Simulation summary

amorphous phase of In-Ga-Zn-O with 2:3:1 cation stoichiometry, O atom (neighbours Ga at 1.93 Å (which has 5 O), Zn at 1.98 Å (4 O), In at 2.14 Å (6 O); 3.54 Å from the defect) at an O vacancy with one H 2.0 Å away (charge -1; as H on metal; the missing O was bonded to 1 In and 2 Ga; the metals nearest to the vacant site are In at 1.5 Å, Ga at 2.0 Å, Ga at 2.6 Å, Zn at 3.3 Å and Ga at 3.4 Å) by r2SCAN ΔSCF (remark: not checked against measurements; a learned potential made the glass; it may ionize in a larger cell; metals trap two of the electrons, and in HSE06 such forms are almost never as stable as charge +1; without the cell's charged background, about 0.2 eV higher per unit of positive charge) → core-level O 1s binding-energy shift (relative to its element's mean in the defect-free film) -0.22 eV
amorphous Al2O3 on amorphous SiO2, O atom (bonded to 3 Al at 1.74 to 1.85 Å; 4.5 Å from the defect's centre; 5.3 Å into the amorphous Al2O3 from the interface) at an O vacancy (charge 0; 3.7 Å into the amorphous Al2O3 from the interface) in a stack by HSE06 ΔSCF (remark: atoms' shifts narrowly missed their lab check; one small model of the interface) → core-level O 1s binding-energy shift (relative to the mean line inside the amorphous Al2O3 without the defect) -0.18 eV
clean (100) facet of the cubic polymorph of TaN (distorted structure), O atom (bonded to C, and to Ta of the surface) of intact adsorbed EtCOOH, coverage 0.65 per nm² by RPBE ΔSCF on r2SCAN+rVV10 geometries (remark: not checked against measurements; the thin slab distorts; the surface is metastable, as it has a lower form; the slab is probably too thin, so it may be 0.4 eV off; at best metastable, as a reacted form is lower) → core-level O 1s binding-energy shift (relative to O bonded to C in gaseous EtCOOH, after adding the adsorbate-free surface's work function) -3.00 eV
amorphous In-Ga-Zn oxide (In:Ga:Zn = 1:3:6), O atom (neighbours Ga at 1.86 Å (which has 4 O), Zn at 2.02 Å (4 O), Zn at 2.03 Å (4 O), Zn at 2.11 Å (4 O)), defect-free, quenched sample 8 by LAK ΔSCF on r2SCAN geometries (remark: not checked against measurements; a learned potential made the glass) → core-level O 1s binding-energy shift (relative to its element's mean in the defect-free film) 0.43 eV
gallium zinc oxide (amorphous, 2 Ga per 1 Zn), O atom (neighbours Ga at 1.85 Å (which has 3 O), Ga at 1.92 Å (5 O), Ga at 1.99 Å (5 O); 3.5 Å from the defect) at an O vacancy holding one H (charge -1; as H on metal; the missing O was bonded to 2 Ga and 2 Zn; nearest metals Ga at 1.8 Å, Zn at 2.1 Å, Zn at 2.1 Å, Ga at 2.4 Å and Ga at 3.3 Å) by LAK ΔSCF on r2SCAN geometries (remark: not checked against measurements; a learned potential made the glass; metals trap two of the electrons; includes a lasting rearrangement of the glass; without the cell's charged background, about 0.2 eV higher per unit of positive charge) → core-level O 1s binding-energy shift (relative to its element's mean in the defect-free film) -0.85 eV
hydroxylated wurtzite ZnO(0001), with 5.6 bridging OH per nm², O atom (in C2H7OSn; bonded to H and Sn, and to Zn of the surface; donating an H bond to O) of the adsorbed product of the step O-SnMe3* + H2O → O-SnMe2(OH)* + CH4 (earlier: SnMe4 binds at O-H and loses Me as CH4), coverage 0.92 per nm² by HSE06 ΔSCF on r2SCAN+rVV10 geometries (remark: not checked against measurements; the slab has an unscreened polarization field; the product may have lower forms) → core-level O 1s binding-energy shift (relative to O bonded to 2 H in gaseous H2O) -5.46 eV
amorphous phase of In-Ga-Zn-O with 2:1:3 cation stoichiometry, O atom (neighbours Ga at 1.85 Å (which has 4 O), In at 2.03 Å (4 O), In at 2.18 Å (5 O); 2.21 Å from the defect) at an O vacancy (charge +2; the missing O was bonded to 3 In and 1 Ga; nearest metals In at 2.2 Å, In at 2.3 Å, In at 2.5 Å, Ga at 2.6 Å and Ga at 3.1 Å) by LAK ΔSCF on r2SCAN geometries (remark: not checked against measurements; a learned potential made the glass; without the cell's charged background, about 0.2 eV higher per unit of positive charge) → core-level O 1s binding-energy shift (relative to its element's mean in the defect-free film) 0.51 eV
α-cristobalite SiO₂(101) slab terminated by 2.4 Me3SiO and 2.4 OH groups per nm² of surface, O atom (in a molecule with no bond to the surface; bonded to C and Si; one of 3 alike) of intact adsorbed (3-aminopropyl)triethoxysilane, coverage 0.61 per nm² by r2SCAN ΔSCF on r2SCAN+rVV10 geometries (remark: not checked against measurements; one of several forms of this termination) → core-level O 1s binding-energy shift (relative to O bonded to C and Si in gaseous APTES) -0.31 eV, initial-state part of the O 1s shift (relative to O bonded to C and Si in gaseous APTES) 0.29 eV, final-state (screening) part of the O 1s shift (relative to O bonded to C and Si in gaseous APTES) -0.60 eV
periclase (MgO), V_O-Sc_Mg, charge +1, atom: O with 1 Sc at 2.10 Å and 5 Mg at 2.13 to 2.14 Å, 2.1 Å from the defect by HSE06 ΔSCF on r2SCAN geometries (remark: such values missed their lab check) → core-level O 1s binding-energy shift (relative to the perfect crystal) 0.63 eV
amorphous phase of In-Ga-Zn-O with 3:2:1 cation stoichiometry, O atom (of a hydroxyl; neighbours Ga at 1.96 Å (which has 4 O), Zn at 2.07 Å (4 O), Ga at 2.09 Å (4 O); H at 0.980 Å; 0.98 Å from the defect) at interstitial H (charge -1; as a hydroxyl; nearest metals Ga at 2.3 Å, Ga at 2.6 Å, Zn at 2.6 Å, Ga at 2.7 Å and In at 2.9 Å) by LAK ΔSCF on r2SCAN geometries (remark: a learned potential made the glass; it may ionize in a larger cell; metals trap two of the electrons, and in HSE06 such forms are almost never as stable as charge +1; without the cell's charged background, about 0.2 eV higher per unit of positive charge) → core-level O 1s binding-energy shift (relative to its element's mean in the defect-free film) 2.50 eV
amorphous phase of In-Ga-Zn-O with 5:1:3 cation stoichiometry, O atom (neighbours Zn at 1.91 Å (which has 4 O), In at 2.00 Å (4 O), In at 2.02 Å (5 O)), defect-free, quenched sample 5 by LAK ΔSCF on r2SCAN geometries (remark: not checked against measurements; a learned potential made the glass) → core-level O 1s binding-energy shift (relative to its element's mean in the defect-free film) -0.25 eV
amorphous In-Ga-Zn oxide (In:Ga:Zn = 1:2:1), O atom (neighbours Ga at 1.95 Å (which has 4 O), Ga at 1.95 Å (4 O), In at 2.25 Å (5 O), Zn at 2.32 Å (4 O); 1.58 Å from the defect) at an O vacancy (charge +2; the missing O was bonded to 1 In, 1 Ga and 1 Zn; nearest metals Ga at 1.9 Å, Zn at 2.1 Å, In at 3.0 Å, In at 3.1 Å and In at 3.4 Å) by HSE06 ΔSCF on r2SCAN geometries (remark: not checked against measurements; a learned potential made the glass; the structure isn't a minimum in HSE06; includes a lasting rearrangement of the glass; without the cell's charged background, about 0.2 eV higher per unit of positive charge) → core-level O 1s binding-energy shift (relative to its element's mean in the defect-free film) 1.10 eV
amorphous Al₂O₃/amorphous InGaZnO₄ heterostructure, O atom (bonded to 1 H at 1.00 Å and 2 Ga at 1.80 to 2.00 Å; bonded to the added H; 2.4 Å into the amorphous InGaZnO4 from the interface) at an O vacancy with added 2 H (charge +4; 1.9 Å into the amorphous InGaZnO4 from the interface) in a stack by PBEsol ΔSCF on HSE06 geometries (remark: atoms' shifts narrowly missed their lab check; one small model of the interface; includes a wider rearrangement of the stack; atoms move off their sites; the passivant doesn't stay bonded at the defect) → core-level O 1s binding-energy shift (relative to the mean line inside the amorphous InGaZnO4 without the defect) 2.42 eV, initial-state part of the O 1s shift (relative to the mean line inside the amorphous InGaZnO4 without the defect) 1.45 eV, final-state (screening) part of the O 1s shift (relative to the mean line inside the amorphous InGaZnO4 without the defect) 0.97 eV
indium gallium oxide (amorphous, 1 In per 1 Ga), O atom (of a hydroxyl; neighbours Ga at 1.88 Å (which has 4 O), In at 2.12 Å (6 O); H at 0.994 Å; 0.99 Å from the defect) at interstitial H (charge +1; as a hydroxyl; nearest metals Ga at 2.5 Å, In at 2.7 Å, In at 2.7 Å, Ga at 2.8 Å and In at 3.1 Å) by LAK ΔSCF on r2SCAN geometries (remark: a learned potential made the glass; without the cell's charged background, about 0.2 eV higher per unit of positive charge) → core-level O 1s binding-energy shift (relative to its element's mean in the defect-free film) 1.04 eV
indium zinc oxide (amorphous, 5 In per 1 Zn), O atom (neighbours In at 2.18 Å (which has 6 O), In at 2.19 Å (5 O), In at 2.21 Å (5 O), In at 2.36 Å (5 O); 3.35 Å from the defect) at an O vacancy holding one H (charge +1; as H on metal; the missing O was bonded to 1 In and 2 Zn; nearest metals Zn at 1.8 Å, Zn at 1.9 Å, In at 2.0 Å, In at 3.2 Å and In at 3.7 Å) by r2SCAN ΔSCF (remark: not checked against measurements; a learned potential made the glass; without the cell's charged background, about 0.2 eV higher per unit of positive charge) → core-level O 1s binding-energy shift (relative to its element's mean in the defect-free film) 0.30 eV
amorphous ZrO₂/amorphous Al₂O₃ heterostructure, O atom (bonded to 1 Al at 1.76 Å and 2 Zr at 2.00 to 2.39 Å; 2.1 Å from the defect's centre; 0.4 Å into the amorphous ZrO2 from the interface) at an O vacancy (charge +1; spin moment 1 μB; 0.5 Å into the amorphous Al2O3 from the interface) in a stack by HSE06 ΔSCF (remark: atoms' shifts narrowly missed their lab check; one small model of the interface; the mean of any spin-split line) → core-level O 1s binding-energy shift (relative to the mean line inside the amorphous ZrO2 without the defect) 0.85 eV
amorphous phase of In-Ga-Zn-O with 3:1:1 cation stoichiometry, O atom (neighbours Ga at 1.89 Å (which has 4 O), Ga at 1.89 Å (4 O), In at 2.21 Å (5 O); 2.49 Å from the defect) at interstitial H (charge -1; as H on metal; nearest metals In at 1.7 Å, Ga at 2.4 Å, Ga at 2.9 Å, In at 2.9 Å and In at 3.2 Å) by HSE06 ΔSCF on r2SCAN geometries (remark: not checked against measurements; a learned potential made the glass; usually not the lowest form at this charge; without the cell's charged background, about 0.2 eV higher per unit of positive charge) → core-level O 1s binding-energy shift (relative to its element's mean in the defect-free film) 0.25 eV
hydroxylated α-Al2O3(0001), with 15.3 bridging OH per nm², O atom (in a molecule with no bond to the surface; bonded to C and Si; accepting 2 H bonds from O) of intact adsorbed SiMe3(OMe), coverage 0.73 per nm² by HSE06 ΔSCF on r2SCAN+rVV10 geometries (remark: not checked against measurements) → core-level O 1s binding-energy shift (relative to O bonded to C and Si in gaseous SiMe3(OMe)) -0.59 eV
amorphous In-Ga-Zn oxide (In:Ga:Zn = 1:1:4), O atom (neighbours Zn at 1.88 Å (which has 4 O), Zn at 2.01 Å (4 O), In at 2.17 Å (4 O), In at 2.38 Å (4 O); 2.62 Å from the defect) at an O vacancy holding one H (charge -1; as H on metal; the missing O was bonded to 1 In, 1 Ga and 2 Zn; nearest metals Ga at 1.9 Å, Zn at 2.1 Å, In at 2.4 Å, Zn at 2.6 Å and In at 3.3 Å) by HSE06 ΔSCF on r2SCAN geometries (remark: not checked against measurements; a learned potential made the glass; it may ionize in a larger cell; metals trap two of the electrons, and in HSE06 such forms are almost never as stable as charge +1; without the cell's charged background, about 0.2 eV higher per unit of positive charge) → core-level O 1s binding-energy shift (relative to its element's mean in the defect-free film) -0.68 eV
indium zinc oxide (amorphous, 1 In per 5 Zn), O atom (of those within 4 Å) whose 1s level changes most at interstitial H (charge -1) by r2SCAN ΔSCF (remark: not checked against measurements; a learned potential made the glass; without the cell's charged background, about 0.2 eV higher per unit of positive charge; some sites aren't minima in HSE06; some sites include a lasting rearrangement of the glass; most sites probably have a lower form) → core-level O 1s binding-energy shift (relative to its element's mean in the defect-free film, mean over 24 sites) -0.16 eV, core-level O 1s binding-energy shift (relative to its element's mean in the defect-free film, lowest of 24 sites) -0.97 eV, core-level O 1s binding-energy shift (relative to its element's mean in the defect-free film, highest of 24 sites) 0.50 eV, core-level O 1s binding-energy shift (relative to its element's mean in the defect-free film, mean over the 3 sites where it's bonded to 1 In and 2 Zn) -0.67 eV, core-level O 1s binding-energy shift (relative to its element's mean in the defect-free film, mean over the 8 sites where it's bonded to 1 In and 3 Zn) -0.06 eV, core-level O 1s binding-energy shift (relative to its element's mean in the defect-free film, mean over the 7 sites where it's bonded to 4 Zn) -0.15 eV
tetragonal SrTiO₃ [I4/mcm, tetragonal], Mo_Ti, charge +2, atom: O with 1 Mo at 1.90 Å, 1 Ti at 2.08 Å and 4 Sr at 2.71 to 2.92 Å, 1.9 Å from the defect by PBEsol ΔSCF on r2SCAN geometries (remark: such values missed their lab check) → core-level O 1s binding-energy shift (relative to the same site in the perfect crystal) 0.47 eV, core-level O 1s binding-energy shift (relative to the mean over O's sites in the perfect crystal) 0.47 eV
amorphous Al₂O₃/amorphous InGaZn₄O₇ heterostructure, O atom (bonded to 2 Al at 1.75 to 1.84 Å and 1 In at 2.23 Å; 1.3 Å into the amorphous Al2O3 from the interface) in a stack by HSE06 ΔSCF (remark: atoms' shifts narrowly missed their lab check; one small model of the interface) → core-level O 1s binding-energy shift (relative to the mean line inside the amorphous Al2O3) -0.29 eV
HfO2/SiO2 on Si(001), O atom (bonded to 2 Si at 1.65 to 1.66 Å with an angle of 145°; 1.7 Å from the defect's centre; 0.1 Å into the Si from the Si/SiO2 interface at the channel's upper face) at a Si dangling bond (backed by two Si and one O) (charge 0; spin moment 1 μB; 0.6 Å into the Si from the Si/SiO2 interface at the channel's upper face) in a stack by HSE06 ΔSCF (remark: atoms' shifts narrowly missed their lab check; one small model of the interface; the mean of any spin-split line) → core-level O 1s binding-energy shift (relative to the same atom without the defect) -0.12 eV
pristine aluminum (111) substrate, O atom (bonded to C, and to Al of the surface) of intact adsorbed hexafluoroacetylacetone (enol), coverage 0.91 per nm² by r2SCAN ΔSCF on r2SCAN+rVV10 geometries (remark: not checked against measurements) → core-level O 1s binding-energy shift (relative to O bonded to C in gaseous Hhfac, after adding the adsorbate-free surface's work function) -3.23 eV, initial-state part of the O 1s shift (relative to O bonded to C in gaseous Hhfac, after adding the adsorbate-free surface's work function) -1.00 eV, final-state (screening) part of the O 1s shift (relative to O bonded to C in gaseous Hhfac, after adding the adsorbate-free surface's work function) -2.23 eV
gallium zinc oxide (amorphous, 1 Ga per 1 Zn), O atom (neighbours Ga at 1.85 Å (which has 4 O), Ga at 1.86 Å (4 O), Zn at 2.10 Å (3 O); 3.36 Å from the defect) at an O vacancy (charge 0; the missing O was bonded to 2 Ga and 1 Zn; nearest metals Ga at 1.6 Å, Zn at 1.7 Å, Ga at 2.8 Å, Zn at 3.0 Å and Ga at 3.2 Å) by HSE06 ΔSCF on r2SCAN geometries (remark: not checked against measurements; a learned potential made the glass) → core-level O 1s binding-energy shift (relative to its element's mean in the defect-free film) -0.45 eV
α-SnO [P4/nmm, tetragonal], V_O-Na_Sn, charge +1, atom: O with 3 Sn at 2.13 to 2.18 Å and 1 Na at 2.27 Å, 2.3 Å from the defect by PBEsol ΔSCF on r2SCAN geometries (remark: such values missed their lab check) → core-level O 1s binding-energy shift (relative to the perfect crystal) -0.05 eV
m-ZrO₂(010) with TiN(001) top and bottom electrodes and 5.5 additional O atoms per nm², added O atom (bonded to 5 Ti at 2.07 to 2.31 Å; in the electrode's outer plane) at O on N's site (in the electrode's outer plane) in a stack by LAK ΔSCF on r2SCAN geometries (remark: atoms' shifts narrowly missed their lab check; one small model of the interface; the shift's zero is unsure by a few tenths of an eV) → core-level O 1s binding-energy shift (relative to the mean line 3 to 5.5 Å from the metal in the monoclinic ZrO2(010) without the defect) 0.07 eV
amorphous Hf0.5Zr0.5O2 on amorphous SiO2, O atom (bonded to 1 H at 0.97 Å, 1 Si at 1.70 Å and 1 Hf at 2.21 Å; bonded to the added H; 0.9 Å into the amorphous SiO2 from the interface) at interstitial H (charge +1; 1.7 Å into the amorphous SiO2 from the interface) in a stack by PBEsol ΔSCF on HSE06 geometries (remark: atoms' shifts narrowly missed their lab check; one small model of the interface) → core-level O 1s binding-energy shift (relative to the same atom without the defect) 3.13 eV, initial-state part of the O 1s shift (relative to the same atom without the defect) 2.40 eV, final-state (screening) part of the O 1s shift (relative to the same atom without the defect) 0.73 eV
amorphous SiO2 on amorphous InGaZnO4, O atom (bonded to 2 Zn at 1.94 to 2.06 Å, 1 Ga at 1.97 Å and 1 In at 2.14 Å; 2.8 Å from the defect's centre; 3.4 Å into the amorphous InGaZnO4 from the interface) at an O vacancy with added N (charge -1; 0.9 Å into the amorphous InGaZnO4 from the interface) in a stack by r2SCAN ΔSCF on HSE06 geometries (remark: atoms' shifts narrowly missed their lab check; one small model of the interface) → core-level O 1s binding-energy shift (relative to the same atom without the defect) -0.56 eV
(001)Si/Si₄O₅N₂ structure, O atom (bonded to 2 Si at 1.65 to 1.67 Å with an angle of 143°; 2.4 Å from the defect's centre; 0.4 Å into the Si from the interface) at interstitial H (charge 0; spin moment 1 μB; at the interface) in a stack by HSE06 ΔSCF (remark: atoms' shifts narrowly missed their lab check; one small model of the interface; the mean of any spin-split line; atoms move off their sites; includes this model's interface dipole) → core-level O 1s binding-energy shift (relative to the mean line inside the amorphous Si4O5N2 without the defect) -0.45 eV
indium zinc oxide (amorphous, 1 In per 3 Zn), O atom (neighbours Zn at 1.90 Å (which has 4 O), Zn at 1.94 Å (4 O), Zn at 1.98 Å (4 O), Zn at 2.25 Å (5 O); 2.56 Å from the defect) at interstitial H (charge -1; as H on metal; nearest metals In at 1.8 Å, Zn at 2.5 Å, Zn at 2.6 Å, Zn at 2.7 Å and Zn at 3.2 Å) by LAK ΔSCF on r2SCAN geometries (remark: not checked against measurements; a learned potential made the glass; usually not the lowest form at this charge; without the cell's charged background, about 0.2 eV higher per unit of positive charge) → core-level O 1s binding-energy shift (relative to its element's mean in the defect-free film) -0.72 eV
(001) silicon with Hf₀.₅Zr₀.₅O₂ over an interlayer of SiO₂, O atom (bonded to 3 Si at 1.75 to 1.86 Å; 4.3 Å from the defect's centre; 0.1 Å into the amorphous SiO2 from the Si/SiO2 interface at the channel's lower face) at an O vacancy (charge +2; 1.7 Å into the amorphous SiO2 from the SiO2/Hf0.5Zr0.5O2 interface nearest the channel's lower face) in a stack by HSE06 ΔSCF (remark: atoms' shifts narrowly missed their lab check; one small model of the interface) → core-level O 1s binding-energy shift (relative to the mean line inside the amorphous SiO2 on the channel's upper face without the defect) 1.25 eV